Simulation summary

- excess Si atom in non-crystalline Ni60Nb40, inserted into the largest voids, then relaxed, average over sites: r2SCAN (remark: this method missed its lab check; a learned potential made the glass; single hops understate the barrier to diffusion) single-hop diffusion barrier, easiest hop 1.41 eV
- an extra La atom in amorphous Cu50Ta50, relaxed from the largest voids, mean over sites: r2SCAN (remark: this method missed its lab check; a learned potential made the glass; other atoms move most in some hops; single hops understate the barrier to diffusion) single-hop diffusion barrier, easiest hop 1.28 eV
- excess Sn atom in non-crystalline Ta39Al14N47, inserted into the largest voids, then relaxed, average over sites: r2SCAN (remark: this method missed its lab check; a learned potential made the glass; single hops understate the barrier to diffusion) single-hop diffusion barrier, easiest hop 2.02 eV, solution energy at the saddle point of the lowest-barrier hop, relative to bulk Sn 4.66 eV
- excess Hf atom in non-crystalline Ni50Ta50, inserted into the largest voids, then relaxed, average over sites: PBEsol on r2SCAN geometries (remark: the same calculation in r2SCAN missed its lab check; a learned potential made the glass; other atoms move most in some hops; single hops understate the barrier to diffusion) single-hop diffusion barrier, easiest hop 1.76 eV
- excess In atom in non-crystalline Ta4N, inserted into the largest voids, then relaxed, average over sites: RPBE on r2SCAN geometries (remark: the same calculation in r2SCAN missed its lab check; a learned potential made the glass; single hops understate the barrier to diffusion) single-hop diffusion barrier, easiest hop 1.97 eV, solution energy at the saddle point of the lowest-barrier hop, relative to bulk In 2.83 eV